Relaxed structures from a DFT study of these cases:
- a Si vacancy with added 3 H near the interface of pseudomorphic Si0.75Ge0.25 on Si(001)
- a Si vacancy near the interface of pseudomorphic Si0.75Ge0.25 on Si(001)

They can include metastable forms and reference structures, such as a clean host or a free molecule. Learned potentials proposed many of the starting structures, and made any amorphous part.

A periodic cell (Ge30H3Si209, charge -1), relaxed in r2SCAN:
242
Lattice="12.174 0 0 0 12.174 0 0 0 32.9198" pbc="T T T"
Si 7.907 0.595 0.688
Si 11.555 1.85 0.694
Si 3.029 3.029 0.711
Si 6.672 4.284 0.69
Ge 10.335 5.472 0.714
Si 1.821 6.682 0.709
Si 5.461 7.922 0.708
Ge 9.113 9.132 0.713
Ge 0.62 10.306 0.691
Si 4.261 11.561 0.715
Ge 0.005 0.022 2.088
Si 3.651 1.212 2.08
Ge 7.301 2.44 2.083
Si 10.96 3.631 2.105
Si 2.399 4.847 2.061
Si 6.097 6.105 2.056
Si 9.742 7.306 2.119
Si 1.222 8.477 2.107
Si 4.849 9.735 2.088
Si 8.466 10.975 2.087
Ge 4.241 5.493 3.438
Si 7.903 6.707 3.437
Si 1.855 0.606 3.467
Si 5.461 1.795 3.461
Si 9.154 3.027 3.476
Si 0.595 4.272 3.459
Si 11.572 7.892 3.475
Si 3.032 9.132 3.466
Si 6.664 10.35 3.461
Ge 10.299 11.565 3.496
Si 6.081 0 4.839
Si 3.604 7.315 4.84
Si 7.288 8.514 4.79
Si 10.966 9.707 4.829
Si 2.458 10.97 4.824
Si 9.712 1.242 4.891
Ge 1.202 2.432 4.867
Ge 4.862 3.623 4.875
Ge 8.525 4.876 4.852
Si 12.171 6.075 4.855
Si 7.88 0.637 6.222
Si 10.375 5.463 6.25
Si 1.815 6.68 6.223
Ge 5.472 7.881 6.202
Ge 9.128 9.078 6.202
Ge 0.612 10.364 6.223
Si 4.254 11.611 6.2
Si 11.527 1.823 6.267
Si 3.022 3.046 6.281
Si 6.7 4.25 6.26
Si 12.164 0.025 7.638
Si 3.648 1.222 7.616
Si 7.296 2.437 7.618
Si 10.952 3.648 7.635
Si 2.421 4.875 7.621
Si 6.075 6.051 7.621
Si 9.716 7.247 7.617
Si 1.202 8.495 7.583
Ge 4.873 9.781 7.597
Ge 8.531 10.973 7.612
Si 1.824 0.628 8.984
Si 5.469 1.851 8.977
Si 9.121 3.027 8.992
Si 0.606 4.264 8.999
Si 4.255 5.445 8.983
Si 7.899 6.646 8.972
Ge 11.549 7.912 9.001
Ge 2.998 9.14 8.999
Si 6.702 10.349 8.996
Si 10.368 11.572 9.021
Si 8.485 4.841 10.349
Ge 6.108 0.021 10.368
Si 9.724 1.209 10.364
Si 1.244 2.45 10.356
Si 4.862 3.646 10.374
Si 0.018 6.073 10.384
Ge 3.653 7.265 10.405
Ge 7.309 8.501 10.373
Si 10.945 9.758 10.409
Si 2.367 10.986 10.367
Ge 11.581 1.794 11.743
Si 3.038 3.06 11.749
Si 6.687 4.252 11.743
Ge 10.314 5.506 11.736
Si 7.94 0.619 11.777
Si 1.802 6.673 11.789
Si 5.494 7.871 11.789
Si 9.131 9.154 11.777
Si 0.601 10.34 11.766
Ge 4.21 11.579 11.751
Si 3.61 1.249 13.132
Si 7.315 2.444 13.114
Si 2.437 4.863 13.147
Si 6.104 6.058 13.146
Si 9.693 7.334 13.143
Si 1.23 8.522 13.122
Si 8.52 10.967 13.147
Ge 10.947 3.653 13.175
Ge 4.871 9.716 13.168
Si -0.001 12.131 13.16
Si 1.826 0.588 14.496
Ge 5.471 1.828 14.519
Si 9.078 3.066 14.528
Si 0.632 4.266 14.525
Si 4.272 5.468 14.504
Si 7.902 6.699 14.532
Ge 11.55 7.942 14.513
Si 3.017 9.104 14.54
Si 6.719 10.351 14.538
Si 10.344 11.542 14.518
Ge 9.711 1.216 15.899
Ge 1.218 2.419 15.91
Si 4.871 3.68 15.916
Si 8.524 4.88 15.904
Ge 12.159 6.066 15.941
Si 3.679 7.282 15.878
Si 7.322 8.535 15.899
Si 10.92 9.757 15.931
Si 2.437 10.962 15.87
Si 6.084 12.149 15.911
Si 0.612 10.383 17.227
Si 7.878 0.585 17.299
Si 11.543 1.836 17.309
Si 3.068 3.053 17.29
Si 6.696 4.281 17.27
Si 10.277 5.529 17.328
Si 1.884 6.684 17.254
Si 5.492 7.91 17.255
Si 9.133 9.058 17.308
Si 4.252 11.551 17.26
Si 1.335 8.568 18.524
Si 3.658 1.208 18.631
Si 7.292 2.441 18.631
Si 10.924 3.675 18.637
Si 4.886 9.735 18.631
Si 8.525 10.926 18.628
Si 12.168 12.172 18.641
Si 2.427 4.866 18.652
Si 6.088 6.096 18.651
Si 9.881 7.355 18.745
H 0.118 8.15 19.254
Si 7.956 6.725 19.935
Si 1.831 0.59 19.993
Si 5.475 1.824 20
Si 9.107 3.066 20.005
Si 0.601 4.213 19.997
Si 4.256 5.472 19.995
Si 3.068 9.131 19.994
Si 6.705 10.345 19.999
Si 10.322 11.604 19.997
H 11.723 7.02 20.545
H 11.151 8.717 20.549
Si 8.501 4.904 21.341
Si 7.302 8.505 21.344
Si 9.717 1.245 21.357
Si 1.218 2.403 21.356
Si 4.862 3.65 21.361
Si 3.646 7.293 21.357
Si 10.892 9.861 21.449
Si 2.434 10.944 21.358
Si 6.083 12.169 21.357
Si 0.024 5.952 21.45
Si 7.902 0.607 22.725
Si 11.554 1.823 22.721
Si 3.036 3.039 22.72
Si 6.693 4.265 22.713
Si 10.319 5.444 22.748
Si 1.836 6.683 22.741
Si 5.475 7.91 22.711
Si 0.609 10.362 22.739
Si 4.255 11.563 22.72
Si 9.086 9.145 22.752
Si 12.171 0.008 24.097
Si 3.643 1.215 24.084
Si 7.294 2.436 24.081
Si 10.935 3.632 24.106
Si 2.439 4.86 24.097
Si 6.078 6.085 24.08
Si 9.731 7.302 24.081
Si 1.204 8.517 24.085
Si 4.86 9.733 24.078
Si 8.49 10.962 24.11
Si 5.469 1.824 25.444
Si 0.599 4.258 25.448
Si 7.906 6.69 25.442
Si 11.553 7.909 25.447
Si 3.033 9.129 25.44
Si 1.819 0.618 25.455
Si 9.113 3.024 25.46
Si 4.262 5.471 25.452
Si 6.669 10.349 25.46
Si 10.336 11.563 25.45
Si 6.066 0 26.816
Si 9.726 1.206 26.822
Si 1.211 2.44 26.817
Si 4.866 3.646 26.811
Si 8.509 4.862 26.808
Si 12.164 6.084 26.809
Si 3.643 7.302 26.802
Si 7.294 8.515 26.806
Si 10.946 9.735 26.808
Si 2.425 10.956 26.805
Si 7.896 0.599 28.176
Si 11.557 1.827 28.174
Si 3.039 3.046 28.174
Si 6.687 4.252 28.174
Si 10.336 5.47 28.167
Si 1.819 6.696 28.165
Si 5.468 7.906 28.163
Si 9.119 9.127 28.168
Si 0.601 10.346 28.165
Si 4.243 11.566 28.175
Si 3.64 1.219 29.538
Si 7.291 2.426 29.537
Si 10.947 3.651 29.538
Si 2.429 4.873 29.53
Si 6.07 6.08 29.528
Si 9.724 7.297 29.524
Si 1.212 8.522 29.527
Si 4.862 9.732 29.522
Si 8.509 10.951 29.535
Si 12.17 12.172 29.528
Si 1.817 0.607 30.897
Si 5.465 1.823 30.904
Si 9.117 3.035 30.895
Si 0.607 4.262 30.891
Si 4.248 5.478 30.9
Si 7.894 6.693 30.883
Si 11.555 7.905 30.876
Si 3.044 9.122 30.889
Si 6.68 10.343 30.89
Si 10.342 11.569 30.886
Si 8.486 4.863 32.239
Si 0.01 6.095 32.245
Si 7.267 8.51 32.244
Si 10.945 9.731 32.221
Si 2.464 10.957 32.241
Si 9.735 1.214 32.26
Si 1.21 2.435 32.256
Si 4.848 3.651 32.265
Si 3.641 7.302 32.267
Si 6.078 12.167 32.26

A periodic cell (Ge30H3Si209, net moment 1 μB), relaxed in r2SCAN:
242
Lattice="12.174 0 0 0 12.174 0 0 0 32.9198" pbc="T T T"
Si 7.915 0.597 0.694
Si 11.564 1.851 0.699
Si 3.038 3.03 0.716
Si 6.681 4.285 0.696
Ge 10.344 5.473 0.719
Si 1.829 6.682 0.714
Si 5.469 7.923 0.713
Ge 9.122 9.133 0.719
Ge 0.628 10.307 0.697
Si 4.269 11.563 0.721
Ge 0.013 0.024 2.092
Si 3.659 1.214 2.085
Ge 7.31 2.442 2.087
Si 10.968 3.632 2.11
Si 2.407 4.849 2.066
Si 6.106 6.107 2.061
Si 9.751 7.308 2.123
Si 1.23 8.479 2.112
Si 4.857 9.737 2.092
Si 8.474 10.977 2.092
Ge 4.248 5.497 3.442
Si 7.911 6.711 3.441
Si 1.863 0.61 3.471
Si 5.469 1.798 3.464
Si 9.162 3.031 3.479
Si 0.602 4.276 3.463
Si 11.58 7.896 3.479
Si 3.039 9.136 3.469
Si 6.671 10.354 3.464
Ge 10.306 11.569 3.5
Si 6.087 0.005 4.842
Si 3.612 7.32 4.843
Si 7.296 8.519 4.793
Si 10.973 9.712 4.831
Si 2.465 10.975 4.827
Si 9.719 1.246 4.894
Ge 1.209 2.436 4.87
Ge 4.868 3.628 4.878
Ge 8.532 4.88 4.855
Si 0.004 6.079 4.857
Si 7.886 0.644 6.223
Si 1.821 6.686 6.225
Ge 5.479 7.888 6.204
Ge 9.134 9.085 6.204
Ge 0.618 10.371 6.224
Si 4.26 11.618 6.202
Si 11.533 1.83 6.269
Si 3.029 3.053 6.282
Si 6.706 4.257 6.262
Si 10.381 5.469 6.251
Si 12.17 0.032 7.64
Si 3.654 1.229 7.618
Si 7.302 2.444 7.619
Si 10.957 3.655 7.636
Si 2.427 4.881 7.621
Si 6.08 6.059 7.622
Si 9.722 7.254 7.617
Si 1.207 8.503 7.582
Ge 4.88 9.789 7.598
Ge 8.537 10.98 7.613
Si 1.829 0.638 8.985
Si 5.474 1.86 8.976
Si 9.124 3.037 8.993
Si 0.611 4.273 8.998
Si 4.26 5.453 8.982
Si 7.904 6.655 8.972
Ge 11.553 7.921 9
Ge 3.003 9.15 8.997
Si 6.708 10.36 8.997
Si 10.373 11.582 9.021
Ge 6.114 0.032 10.37
Si 9.729 1.221 10.364
Si 1.249 2.461 10.355
Si 4.865 3.655 10.373
Si 8.486 4.85 10.35
Si 0.023 6.083 10.381
Ge 3.656 7.275 10.402
Ge 7.313 8.51 10.371
Si 10.95 9.768 10.406
Si 2.372 10.994 10.365
Ge 11.586 1.808 11.741
Si 3.043 3.071 11.748
Si 6.686 4.263 11.744
Ge 10.319 5.515 11.73
Ge 4.213 11.591 11.748
Si 7.947 0.635 11.779
Si 1.806 6.682 11.786
Si 5.496 7.881 11.784
Si 9.134 9.167 11.773
Si 0.604 10.352 11.763
Si 3.614 1.259 13.129
Si 7.317 2.46 13.119
Si 2.442 4.875 13.145
Si 6.093 6.068 13.145
Si 9.694 7.344 13.133
Si 1.236 8.534 13.116
Si 8.525 10.98 13.145
Ge 10.953 3.668 13.173
Ge 4.868 9.724 13.16
Si 0.007 12.146 13.155
Si 1.831 0.601 14.494
Ge 5.472 1.841 14.518
Si 9.088 3.077 14.528
Si 0.642 4.272 14.522
Si 4.264 5.485 14.515
Si 7.901 6.708 14.515
Ge 11.55 7.955 14.499
Si 3.018 9.117 14.538
Si 6.712 10.375 14.525
Si 10.35 11.565 14.512
Ge 9.718 1.23 15.906
Ge 1.225 2.43 15.913
Si 4.864 3.688 15.914
Si 8.503 4.89 15.895
Ge 0.01 6.089 15.925
Si 3.657 7.301 15.891
Si 7.287 8.54 15.866
Si 10.945 9.778 15.913
Si 2.446 10.975 15.864
Si 6.085 12.164 15.912
Si 9.091 9.155 17.23
Si 0.627 10.405 17.227
Si 7.879 0.606 17.297
Si 11.554 1.843 17.312
Si 3.068 3.063 17.297
Si 6.688 4.278 17.271
Si 10.313 5.468 17.28
Si 1.866 6.708 17.292
Si 5.48 7.924 17.255
Si 4.256 11.566 17.262
Si 0.01 0.01 18.644
Si 3.662 1.22 18.638
Si 7.291 2.448 18.639
Si 6.047 6.088 18.634
Si 9.586 7.297 18.561
Si 1.349 8.616 18.557
Si 4.902 9.753 18.63
Si 8.521 10.957 18.64
Si 10.935 3.666 18.662
Si 2.426 4.876 18.661
H 0.203 8.336 19.447
H 10.665 7.758 19.459
Si 1.837 0.611 20.004
Si 5.479 1.827 20.009
Si 9.113 3.044 20.012
Si 0.599 4.257 20.014
Si 4.246 5.474 20.015
Si 7.852 6.686 20.005
Si 3.1 9.154 20.005
Si 6.71 10.353 20.006
Si 10.355 11.561 19.991
H 11.806 7.2 20.757
Si 6.091 0 21.369
Si 9.736 1.213 21.361
Si 1.219 2.429 21.369
Si 4.868 3.649 21.373
Si 8.513 4.871 21.369
Si 3.651 7.305 21.371
Si 7.294 8.521 21.369
Si 10.928 9.822 21.435
Si 2.448 10.961 21.366
Si 0.033 5.986 21.5
Si 7.919 0.593 22.73
Si 11.566 1.808 22.727
Si 3.045 3.038 22.735
Si 6.696 4.253 22.735
Si 5.476 7.91 22.737
Si 9.126 9.11 22.733
Si 0.626 10.335 22.728
Si 4.266 11.565 22.735
Si 10.327 5.434 22.773
Si 1.863 6.675 22.778
Si 3.655 1.213 24.096
Si 7.308 2.421 24.092
Si 10.947 3.614 24.117
Si 2.46 4.85 24.123
Si 6.089 6.08 24.096
Si 9.741 7.29 24.101
Si 1.221 8.513 24.102
Si 4.868 9.736 24.096
Si 8.517 10.941 24.098
Si 0.009 12.163 24.094
Si 1.829 0.608 25.459
Si 5.481 1.818 25.455
Si 9.124 3.017 25.471
Si 0.61 4.25 25.459
Si 4.279 5.466 25.473
Si 7.914 6.687 25.459
Si 11.566 7.905 25.458
Si 3.045 9.13 25.459
Si 6.691 10.341 25.461
Si 10.351 11.551 25.45
Si 9.739 1.196 26.826
Si 1.221 2.431 26.824
Si 4.882 3.639 26.826
Si 8.521 4.856 26.819
Si 0 6.078 26.818
Si 3.655 7.3 26.815
Si 7.305 8.514 26.818
Si 10.958 9.731 26.818
Si 2.436 10.956 26.818
Si 6.083 12.167 26.82
Si 7.909 0.595 28.183
Si 11.568 1.82 28.181
Si 3.05 3.04 28.181
Si 6.7 4.249 28.187
Si 10.347 5.466 28.177
Si 1.829 6.692 28.175
Si 5.479 7.905 28.175
Si 9.13 9.125 28.178
Si 0.611 10.343 28.175
Si 4.258 11.563 28.183
Si 3.653 1.216 29.545
Si 7.304 2.422 29.545
Si 10.957 3.646 29.545
Si 2.439 4.869 29.536
Si 6.081 6.078 29.537
Si 9.735 7.294 29.532
Si 1.222 8.519 29.535
Si 4.873 9.73 29.532
Si 8.52 10.949 29.544
Si 0.006 12.168 29.538
Si 1.828 0.605 30.903
Si 5.476 1.822 30.91
Si 9.128 3.034 30.902
Si 0.617 4.26 30.897
Si 4.257 5.476 30.906
Si 7.904 6.692 30.892
Si 11.564 7.903 30.884
Si 3.053 9.121 30.896
Si 6.691 10.343 30.899
Si 10.352 11.568 30.894
Si 8.497 4.862 32.245
Si 10.954 9.73 32.228
Si 2.473 10.956 32.248
Si 9.744 1.213 32.268
Si 1.22 2.434 32.261
Si 4.858 3.65 32.271
Si 0.019 6.093 32.251
Si 3.65 7.301 32.273
Si 7.276 8.51 32.251
Si 6.087 12.167 32.267

A periodic cell (Ge30H3Si209, net moment 1 μB), relaxed in r2SCAN:
242
Lattice="12.174 0 0 0 12.174 0 0 0 32.9198" pbc="T T T"
Si 7.915 0.6 0.695
Si 11.563 1.855 0.701
Si 3.038 3.033 0.718
Si 6.681 4.288 0.698
Ge 10.344 5.477 0.721
Si 1.83 6.686 0.716
Si 5.471 7.927 0.714
Ge 9.122 9.136 0.72
Ge 0.628 10.31 0.698
Si 4.269 11.566 0.722
Ge 0.014 0.026 2.093
Si 3.66 1.216 2.087
Ge 7.311 2.444 2.089
Si 10.969 3.634 2.111
Si 2.408 4.851 2.068
Si 6.106 6.109 2.062
Si 9.752 7.31 2.124
Si 1.231 8.481 2.113
Si 4.858 9.739 2.094
Si 8.474 10.979 2.093
Ge 4.25 5.495 3.443
Si 7.913 6.709 3.442
Si 1.865 0.608 3.472
Si 5.471 1.796 3.466
Si 9.164 3.029 3.481
Si 0.604 4.273 3.465
Si 11.582 7.893 3.48
Si 3.041 9.134 3.47
Si 6.673 10.352 3.466
Ge 10.309 11.567 3.501
Si 6.09 0.001 4.843
Si 3.613 7.316 4.844
Si 7.297 8.515 4.795
Si 10.975 9.708 4.832
Si 2.467 10.971 4.828
Si 9.723 1.242 4.896
Ge 1.212 2.432 4.871
Ge 4.871 3.624 4.879
Ge 8.534 4.877 4.857
Si 0.006 6.075 4.859
Si 7.891 0.636 6.224
Si 1.825 6.678 6.227
Ge 5.482 7.879 6.206
Ge 9.138 9.077 6.205
Ge 0.622 10.363 6.225
Si 4.263 11.61 6.202
Si 11.538 1.821 6.271
Si 3.033 3.045 6.285
Si 6.71 4.249 6.264
Si 10.385 5.461 6.253
Si 0.002 0.022 7.642
Si 3.659 1.219 7.619
Si 7.307 2.434 7.62
Si 10.962 3.645 7.638
Si 2.431 4.872 7.624
Si 6.083 6.049 7.625
Si 9.726 7.245 7.619
Si 1.211 8.494 7.584
Ge 4.883 9.779 7.598
Ge 8.541 10.971 7.613
Si 1.836 0.622 8.988
Si 5.48 1.847 8.978
Si 9.132 3.022 8.993
Si 0.617 4.259 9.001
Si 4.265 5.439 8.986
Si 7.908 6.643 8.973
Ge 11.558 7.908 9.002
Ge 3.008 9.137 8.998
Si 6.713 10.346 8.996
Si 10.379 11.568 9.021
Si 8.494 4.835 10.348
Ge 6.119 0.015 10.368
Si 9.736 1.204 10.365
Si 1.256 2.444 10.357
Si 4.87 3.638 10.376
Si 0.029 6.069 10.383
Ge 3.661 7.262 10.403
Ge 7.318 8.497 10.372
Si 10.956 9.754 10.408
Si 2.381 10.979 10.371
Ge 11.594 1.786 11.743
Si 6.697 4.243 11.741
Ge 10.325 5.497 11.731
Si 7.953 0.61 11.777
Si 3.05 3.046 11.753
Si 1.813 6.664 11.788
Si 5.502 7.866 11.785
Si 9.141 9.149 11.774
Si 0.61 10.334 11.765
Ge 4.225 11.571 11.755
Si 3.618 1.233 13.14
Si 7.32 2.433 13.11
Si 2.451 4.854 13.143
Si 6.107 6.05 13.138
Si 9.703 7.326 13.134
Si 1.244 8.516 13.118
Ge 10.96 3.647 13.171
Ge 4.884 9.706 13.171
Si 8.534 10.959 13.15
Si 0.014 12.124 13.161
Si 1.834 0.569 14.509
Ge 5.481 1.818 14.519
Si 9.09 3.042 14.515
Si 0.649 4.248 14.519
Si 4.282 5.459 14.502
Si 7.909 6.69 14.516
Ge 11.559 7.933 14.501
Si 3.026 9.099 14.54
Si 6.732 10.348 14.542
Si 10.358 11.54 14.518
Ge 9.723 1.207 15.906
Ge 1.23 2.407 15.915
Si 4.873 3.668 15.913
Si 8.498 4.853 15.871
Ge 0.019 6.064 15.922
Si 3.687 7.277 15.868
Si 7.317 8.515 15.893
Si 10.956 9.752 15.921
Si 2.442 10.94 15.89
Si 6.093 12.144 15.917
Si 10.305 5.416 17.245
Si 7.888 0.584 17.303
Si 11.561 1.811 17.313
Si 3.076 3.041 17.294
Si 6.694 4.263 17.271
Si 1.905 6.675 17.257
Si 5.488 7.911 17.257
Si 9.131 9.122 17.27
Si 0.621 10.355 17.263
Si 4.262 11.55 17.266
Si 3.667 1.204 18.639
Si 7.297 2.433 18.64
Si 2.438 4.859 18.649
Si 6.053 6.079 18.634
Si 9.616 7.218 18.563
Si 1.376 8.54 18.559
Si 4.907 9.743 18.633
Si 10.937 3.639 18.651
Si 8.534 10.94 18.655
Si 0.013 12.158 18.657
H 0.295 8.061 19.445
H 10.763 7.463 19.462
Si 1.839 0.607 20.006
Si 5.48 1.824 20.011
Si 9.115 3.041 20.013
Si 0.597 4.264 19.993
Si 4.248 5.471 20.013
Si 7.856 6.682 20.006
Si 3.103 9.149 20.008
Si 6.712 10.349 20.012
Si 10.353 11.568 20.014
H 11.326 8.629 20.755
Si 6.092 0.001 21.372
Si 9.735 1.221 21.372
Si 1.217 2.437 21.36
Si 4.869 3.651 21.373
Si 8.507 4.871 21.366
Si 0.027 6.004 21.437
Si 3.659 7.308 21.368
Si 7.301 8.524 21.375
Si 2.442 10.961 21.372
Si 10.923 9.84 21.5
Si 7.911 0.612 22.739
Si 11.563 1.843 22.728
Si 3.036 3.057 22.728
Si 6.692 4.263 22.738
Si 10.329 5.493 22.73
Si 1.829 6.718 22.732
Si 5.477 7.917 22.738
Si 4.262 11.575 22.735
Si 9.092 9.152 22.78
Si 0.628 10.394 22.775
Si 0.007 0.039 24.119
Si 3.648 1.231 24.093
Si 7.302 2.439 24.099
Si 10.945 3.664 24.095
Si 2.438 4.885 24.095
Si 6.086 6.091 24.099
Si 9.733 7.314 24.104
Si 1.214 8.537 24.103
Si 4.866 9.746 24.097
Si 8.496 10.976 24.128
Si 0.604 4.278 25.448
Si 1.831 0.636 25.472
Si 5.474 1.833 25.456
Si 9.126 3.044 25.462
Si 4.263 5.483 25.461
Si 7.911 6.696 25.462
Si 11.562 7.922 25.46
Si 3.042 9.139 25.459
Si 6.676 10.358 25.477
Si 10.345 11.578 25.463
Si 6.072 0.011 26.828
Si 9.735 1.224 26.829
Si 1.218 2.46 26.824
Si 4.87 3.657 26.82
Si 8.518 4.869 26.822
Si 12.171 6.096 26.82
Si 3.652 7.311 26.816
Si 7.302 8.525 26.82
Si 10.954 9.749 26.82
Si 2.433 10.969 26.818
Si 7.904 0.613 28.183
Si 11.566 1.839 28.182
Si 3.045 3.058 28.184
Si 6.693 4.261 28.184
Si 10.344 5.48 28.178
Si 1.826 6.705 28.177
Si 5.477 7.914 28.176
Si 9.128 9.138 28.179
Si 0.609 10.357 28.177
Si 4.251 11.575 28.188
Si 0.004 0.009 29.537
Si 3.646 1.23 29.547
Si 7.298 2.436 29.547
Si 10.955 3.66 29.549
Si 2.437 4.883 29.541
Si 6.078 6.088 29.539
Si 9.733 7.306 29.534
Si 1.22 8.531 29.537
Si 4.87 9.74 29.534
Si 8.518 10.963 29.542
Si 1.825 0.614 30.905
Si 5.472 1.831 30.912
Si 9.125 3.043 30.903
Si 0.616 4.27 30.901
Si 4.257 5.485 30.91
Si 7.903 6.7 30.892
Si 11.563 7.912 30.885
Si 3.052 9.129 30.898
Si 6.69 10.352 30.898
Si 10.35 11.577 30.893
Si 8.495 4.87 32.247
Si 10.953 9.739 32.228
Si 2.472 10.964 32.249
Si 6.085 -0.001 32.267
Si 9.742 1.221 32.268
Si 1.218 2.442 32.264
Si 4.856 3.657 32.273
Si 0.018 6.101 32.254
Si 3.65 7.309 32.276
Si 7.276 8.518 32.251
